We ran r2SCAN+rVV10 on orthorhombic cesium cerium selenide (CsCe2Se6) (Immm) and found that its net magnetization is 0.00 Bohr magnetons per atom.

When LaZnIn (P63/mmc) is calculated with DFT-r2SCAN, the net magnetization is 0.00 Bohr magnetons per atom.

When Sc2In3NpSe6 (C2/m) is calculated with r2SCAN+rVV10, the net magnetization is 0.00 Bohr magnetons per atom.

When Rb3Sr2RuO6 (C2/m) is calculated with DFT-r2SCAN, the net magnetization is 0.00 Bohr magnetons per atom.

We ran DFT-r2SCAN on KTl4Np3O12 (Im-3m) and found that its net magnetization is 0.00 Bohr magnetons per atom.

When tetragonal ScVPt6 intermetallic (P4/mmm) is calculated with DFT-r2SCAN, the net magnetization is 0.00 Bohr magnetons per atom.

We ran r2SCAN+U on monoclinic CaGe2VO7 (C2) and found that its net magnetization is 0.09 Bohr magnetons per atom.

We ran DFT-r2SCAN on orthorhombic Ca2Co2Ga intermetallic (Immm) and found that its net magnetization is 0.00 Bohr magnetons per atom.

When Tutton salt Tl2Cu(SO4)2·6H2O is calculated with DFT-r2SCAN, the net magnetization is 0.03 Bohr magnetons per atom.

We ran DFT-r2SCAN on rhombohedral cobalt nickel arsenide (Co3NiAs12) (R-3) and found that its net magnetization is 0.04 Bohr magnetons per atom.

We ran DFT-r2SCAN on monoclinic YScHg intermetallic (P21/m) and found that its net magnetization is 0.04 Bohr magnetons per atom.

We ran DFT-r2SCAN on orthorhombic MnIrPt14 intermetallic (Amm2) and found that its net magnetization is 0.00 Bohr magnetons per atom.

We ran DFT-r2SCAN on monoclinic Ba4Mg3Ag2 intermetallic (C2/m) and found that its net magnetization is 0.02 Bohr magnetons per atom.

We ran r2SCAN+rVV10 on tetragonal Rb2NbCl5F (I4mm) and found that its net magnetization is 0.00 Bohr magnetons per atom.

When Hf2V2Rh (I4/mmm) is calculated with DFT-r2SCAN, the net magnetization is 0.00 Bohr magnetons per atom.

When tetragonal cesium copper mercury chloride (Cs2CuHgCl6) (I4/mmm) is calculated with r2SCAN+rVV10, the net magnetization is 0.00 Bohr magnetons per atom.